1. aqueous [In(C3H2O4)(H2O)4]⁺, octahedral, singlet, ligand bound by 2 carboxyl O; ligand, in any protonation state: malonate: ωB97M-V/SMD//B3LYP-D4 with no outer waters HOMO eigenvalue -10.126 eV, lowest unoccupied molecular orbital (LUMO) energy (state may be diffuse) 0.076 eV, solvation energy from a continuum solvent model -554.2 kJ mol⁻¹, μ about the COM 23.46 D
2. aqueous [MoOF2(OH)2]⁻, distorted trigonal bipyramidal, doublet: ωB97M-V/SMD//B3LYP-D4 with no outer waters HOMO eigenvalue -8.566 eV, lowest unoccupied molecular orbital (LUMO) energy (state may be diffuse) 0.572 eV, solvation energy from a continuum solvent model -253.2 kJ mol⁻¹, μ about the COM 3.72 D
3. aqueous [MoO2(C4H4O6)(OH)(H2O)]⁻, distorted octahedral, singlet, ligand bound by 1 alcohol O and 1 carboxyl O, protonated at alcohol O and carboxyl O; ligand, in any protonation state: L-tartrate: ωB97M-V/SMD//B3LYP-D4 with no outer waters HOMO eigenvalue -9.839 eV, lowest unoccupied molecular orbital (LUMO) energy (state may be diffuse) 0.318 eV, solvation energy from a continuum solvent model -270.2 kJ mol⁻¹, μ about the COM 7.56 D
4. aqueous [Ni(C4H3O6)(H2O)3]⁻, octahedral, triplet, ligand bound by 1 alcohol O and 2 carboxyl O, protonated at alcohol O; ligand, in any protonation state: L-tartrate: ωB97M-V/SMD//B3LYP-D4 with no outer waters HOMO eigenvalue -8.564 eV, lowest unoccupied molecular orbital (LUMO) energy (state may be diffuse) 0.684 eV, solvation energy from a continuum solvent model -454.3 kJ mol⁻¹, μ about the COM 22.11 D
5. aqueous species WOF6²⁻, pentagonal-bipyramidal geometry, singlet state: ωB97M-V/SMD//B3LYP-D4 with no outer waters HOMO eigenvalue -11.242 eV, lowest unoccupied molecular orbital (LUMO) energy (state may be diffuse) 0.818 eV, solvation energy from a continuum solvent model -826.1 kJ mol⁻¹, μ about the COM 1.23 D
6. [In(C3H4N2)(H2O)5]³⁺(aq), octahedral, singlet, ligand bound by 1 ring N, protonated at ring N; ligand, in any protonation state: imidazole: ωB97M-V/SMD//B3LYP-D4 with no outer waters HOMO eigenvalue -9.689 eV, lowest unoccupied molecular orbital (LUMO) energy (state may be diffuse) -0.106 eV, solvation energy from a continuum solvent model -1784.7 kJ mol⁻¹, μ about the COM 8.81 D
7. water-solvated [NiF2(H2O)4] complex, octahedrally coordinated, triplet spin state: ωB97M-V/SMD//B3LYP-D4 with no outer waters HOMO eigenvalue -10.110 eV, lowest unoccupied molecular orbital (LUMO) energy (state may be diffuse) 0.619 eV, solvation energy from a continuum solvent model -227.6 kJ mol⁻¹, dipole moment μ 13.82 D
8. CH3N4(1+) (solvent: water), singlet, protonated at ring N ×2; ligand, in any protonation state: tetrazolate: ωB97M-V/SMD//B3LYP-D4 with no outer waters HOMO eigenvalue -12.755 eV, lowest unoccupied molecular orbital (LUMO) energy (state may be diffuse) 0.786 eV, solvation energy from a continuum solvent model -314.4 kJ mol⁻¹, μ about the COM 7.16 D
9. aqueous [Si(C4H3O5)(OH)3]²⁻, tetrahedral, singlet, ligand bound by 1 alcohol O; ligand, in any protonation state: L-malate: ωB97M-V/SMD//B3LYP-D4 with no outer waters HOMO eigenvalue -9.479 eV, lowest unoccupied molecular orbital (LUMO) energy (state may be diffuse) 0.871 eV, solvation energy from a continuum solvent model -801.0 kJ mol⁻¹, μ about the COM 10.85 D
10. monoanion [ZnF2(OH)(H2O)]⁻ in water solution, tetrahedral configuration, multiplicity 1: ωB97M-V/SMD//B3LYP-D4 with no outer waters HOMO eigenvalue -10.133 eV, lowest unoccupied molecular orbital (LUMO) energy (state may be diffuse) 0.792 eV, solvation energy from a continuum solvent model -341.6 kJ mol⁻¹, μ about the COM 9.19 D
11. water-solvated [Sn(NH3)(OH)4(H2O)] complex, distorted octahedral singlet complex: ωB97M-V/SMD//B3LYP-D4 with no outer waters HOMO eigenvalue -10.624 eV, lowest unoccupied molecular orbital (LUMO) energy (state may be diffuse) 0.312 eV, solvation energy from a continuum solvent model -145.5 kJ mol⁻¹, dipole moment μ 6.55 D
12. monoanion [VCl6]⁻ in water solution, octahedral, S = 0: ωB97M-V/SMD//B3LYP-D4 with no outer waters HOMO eigenvalue -10.166 eV, lowest unoccupied molecular orbital (LUMO) energy (state may be diffuse) -3.070 eV, solvation energy from a continuum solvent model -164.5 kJ mol⁻¹, μ about the COM 0.01 D
13. [Ga(C2H7NO)(H2O)4]³⁺(aq), octahedral, singlet, ligand bound by 1 alcohol OH and 1 amine N, protonated at coordinated alcohol O; ligand, in any protonation state: ethanolamine: ωB97M-V/SMD//B3LYP-D4 with no outer waters HOMO eigenvalue -11.982 eV, lowest unoccupied molecular orbital (LUMO) energy (state may be diffuse) 0.140 eV, solvation energy from a continuum solvent model -1894.0 kJ mol⁻¹, μ about the COM 7.62 D
14. aqueous species CoCl4(OH)²⁻, trigonal bipyramidal, quintet: ωB97M-V/SMD//B3LYP-D4 with no outer waters HOMO eigenvalue -9.139 eV, lowest unoccupied molecular orbital (LUMO) energy (state may be diffuse) -1.361 eV, solvation energy from a continuum solvent model -714.5 kJ mol⁻¹, μ about the COM 1.24 D
15. aqueous [Ga(C6H5O3)(H2O)4]²⁺, octahedral, singlet, ligand bound by 1 carbonyl O and 1 phenolic O; ligand, in any protonation state: maltolate: ωB97M-V/SMD//B3LYP-D4 with no outer waters HOMO eigenvalue -8.877 eV, lowest unoccupied molecular orbital (LUMO) energy (state may be diffuse) 0.186 eV, solvation energy from a continuum solvent model -889.2 kJ mol⁻¹, μ about the COM 16.59 D
16. water-solvated [MoO2(C2H3O2)(OH)(H2O)2] complex, distorted octahedral, singlet, ligand bound by 1 carboxyl O; ligand, in any protonation state: acetate: ωB97M-V/SMD//B3LYP-D4 with no outer waters HOMO eigenvalue -10.746 eV, lowest unoccupied molecular orbital (LUMO) energy (state may be diffuse) -0.077 eV, solvation energy from a continuum solvent model -130.2 kJ mol⁻¹, dipole moment μ 10.59 D